According to PET-OMat-S (machine-learned potential), magnesium zinc oxide (MgZn2O3) [#119] (ε_biax = +2% in the (001) plane, all other strains zero) has a total energy per atom referenced to zero strain of 7.828 meV/atom and an avg. in-plane stress (+ = tension) of 4.876 GPa. According to r2SCAN, hafnium titanium tin carbide (HfTiSn2C4) [#156] (under biaxial strain of -3% in the (11-20) plane) has a total energy per atom referenced to zero strain of 22.92 meV/atom and an avg. in-plane stress (+ = tension) of -7.740 GPa. At the PET-OMAD-S (machine-learned potential) level, PdSb2 (palladium diantimonide) [#58] (-2.4% [010] uniaxial strain) shows a total energy per atom referenced to zero strain of 4.955 meV/atom and a longitudinal stress in uniaxial tension (+) or compression (−) of -2.818 GPa. At the PBEsol level, BiIn2O6Sb [#31] (-1% [001] uniaxial strain) shows a total energy per atom referenced to zero strain of 0.564 meV/atom and a longitudinal stress in uniaxial tension (+) or compression (−) of -1.332 GPa. According to PBEsol, In2Si2O7 [C2/m] (+2% uniaxial strain along [001], other dimensions held) has a total energy per atom referenced to zero strain of 3.399 meV/atom and a longitudinal stress in uniaxial tension (+) or compression (−) of 4.493 GPa. At the r2SCAN level, Al3InP2Sb2 [#156] (+0.5% [1-100] uniaxial strain) shows a total energy per atom referenced to zero strain of 0.196 meV/atom and a longitudinal stress in uniaxial tension (+) or compression (−) of 0.480 GPa. At the r2SCAN level, wurtz-stannite CdCu2Se4Si ([100], [001] shear strain component = +2.25%) shows a total energy per atom referenced to zero strain of 0.802 meV/atom and a τ of 0.510 GPa. At the PBEsol level, SrO2 (strontium dioxide) [#63] (+0.75% [001] uniaxial strain) shows a total energy per atom referenced to zero strain of 0.443 meV/atom and a longitudinal stress in uniaxial tension (+) or compression (−) of 1.102 GPa. At the PBEsol level, strontium cadmium bismuth fluoride (SrCdBiF) [#129] (-2% [110] uniaxial strain) shows a total energy per atom referenced to zero strain of 1.353 meV/atom and a longitudinal stress in uniaxial tension (+) or compression (−) of -0.922 GPa. At the PBEsol level, scandium aluminum nitride (ScAl2N3) [#119] (-2.25% [100] uniaxial strain) shows a total energy per atom referenced to zero strain of 4.701 meV/atom and a longitudinal stress in uniaxial tension (+) or compression (−) of -5.730 GPa. According to PBEsol, CdIn2O6Si [#146] (under biaxial strain of +2.25% in the (0001) plane) has a total energy per atom referenced to zero strain of 13.43 meV/atom and an avg. in-plane stress (+ = tension) of 8.198 GPa. According to PET-MAD-S 1.6+D3(BJ) (machine-learned potential), F3Li3MoO3 [#146] (under biaxial strain of -1% in the (0001) plane) has a total energy per atom referenced to zero strain of 0.947 meV/atom and an avg. in-plane stress (+ = tension) of -1.578 GPa. According to PET-OMAD-S (machine-learned potential), Mg2GeO4 [Fd-3m] (+3% uniaxial strain along [001]) has a total energy per atom referenced to zero strain of 5.815 meV/atom and a longitudinal stress in uniaxial tension (+) or compression (−) of 6.033 GPa. According to PET-MAD-S 1.6 (machine-learned potential), AsCu3S4 [#215] (under biaxial strain of +1% in the (111) plane) has a total energy per atom referenced to zero strain of 1.813 meV/atom and an avg. in-plane stress (+ = tension) of 1.522 GPa. At the PET-MAD-S 1.6 (machine-learned potential) level, As3Ga3In2P2 [#44] (ε_biax = +2% in the (001) plane, all other strains zero) shows a total energy per atom referenced to zero strain of 8.283 meV/atom and an avg. in-plane stress (+ = tension) of 2.644 GPa. According to PBEsol, In4N2PSb [#156] (ε_biax = -3% in the (0001) plane, all other strains zero) (remark: doubtful) has a total energy per atom referenced to zero strain of 19.98 meV/atom. According to PBEsol, sodium indium tin fluoride (NaInSnF6) [#149] (under biaxial strain of -0.5% in the (0001) plane) has a total energy per atom referenced to zero strain of 0.127 meV/atom and an avg. in-plane stress (+ = tension) of -0.225 GPa. According to MACE-MPA-0 (machine-learned potential), CrB-type nickel monoboride ([100], [010] shear strain component = +6.75%) has a total energy per atom referenced to zero strain of 13.95 meV/atom and a τ of 8.259 GPa. According to MACE-MPA-0 (machine-learned potential), RbAg3Te2 [P-3m1] (+1.6% biaxial strain in the (0001) plane, other dimensions held) (remark: doubtful: it relaxed to a cell whose proportions differ from the given one's by over 8%) has a total energy per atom referenced to zero strain of 1.748 meV/atom and an avg. in-plane stress (+ = tension) of 0.443 GPa. At the PET-OMat-S (machine-learned potential) level, In3Al2N4As [R3m] (-2% biaxial strain in the (10-10) plane) shows a total energy per atom referenced to zero strain of 7.608 meV/atom and an avg. in-plane stress (+ = tension) of -3.860 GPa. At the PET-OMat-S (machine-learned potential) level, AlGaO8Sb2 [#3] (ε_biax = +1% in the (001) plane, all other strains zero) shows a total energy per atom referenced to zero strain of 2.787 meV/atom and an avg. in-plane stress (+ = tension) of 4.070 GPa. According to PBEsol, scandium zinc aluminum oxide (ScZnAlO4) [#160] (-3.6% [0001] uniaxial strain) has a total energy per atom referenced to zero strain of 10.00 meV/atom and a longitudinal stress in uniaxial tension (+) or compression (−) of -7.896 GPa. According to PET-OMat-S (machine-learned potential), rubidium scandium telluride (RbScTe2) [#166] (+0.5% [1-100] uniaxial strain) has a total energy per atom referenced to zero strain of 0.107 meV/atom and a longitudinal stress in uniaxial tension (+) or compression (−) of 0.202 GPa. According to PBEsol+D4, ceria (cerium(IV) oxide) ([001], [110] shear strain component = +4.5%) has a total energy per atom referenced to zero strain of 5.127 meV/atom and a τ of 2.813 GPa. At the r²SCAN+D3(BJ) level, SiN2 [Pa-3] (+2% uniaxial strain along [111], other dimensions held) shows a total energy per atom referenced to zero strain of 7.997 meV/atom and a longitudinal stress in uniaxial tension (+) or compression (−) of 17.48 GPa. According to r²SCAN+D3(BJ), Cu2GaAlSe4 [I-4] (+3.6% shear strain between [110] and [001]) has a total energy per atom referenced to zero strain of 3.807 meV/atom and a τ of 1.586 GPa. At the r2SCAN level, scandium indium aluminum nitride (ScIn3AlN5) [#160] (+1% [1-100] uniaxial strain) shows a total energy per atom referenced to zero strain of 0.725 meV/atom and a longitudinal stress in uniaxial tension (+) or compression (−) of 1.632 GPa. At the r2SCAN level, AlAsHNa [#186] (+1% [11-20] uniaxial strain) shows a total energy per atom referenced to zero strain of 0.541 meV/atom and a longitudinal stress in uniaxial tension (+) or compression (−) of 0.925 GPa. According to r2SCAN, rhombohedral barium bismuth oxide (+1.6% [0001] uniaxial strain) has a total energy per atom referenced to zero strain of 1.664 meV/atom and a longitudinal stress in uniaxial tension (+) or compression (−) of 2.002 GPa. At the PBEsol level, AsNOTh2 [#156] (under biaxial strain of +1.5% in the (0001) plane) shows a total energy per atom referenced to zero strain of 6.493 meV/atom and an avg. in-plane stress (+ = tension) of 3.481 GPa. At the GFN1-xTB (tight binding) level, CuAu-ordered GaInP2 (-1% [001] uniaxial strain) shows a total energy per atom referenced to zero strain of 0.459 meV/atom and a longitudinal stress in uniaxial tension (+) or compression (−) of -0.609 GPa. At the HSE06 level, Al2In3P2Sb3 [#160] (ε = +3% along [1-100], all other strain components zero) shows a total energy per atom referenced to zero strain of 7.238 meV/atom and a longitudinal stress in uniaxial tension (+) or compression (−) of 2.627 GPa.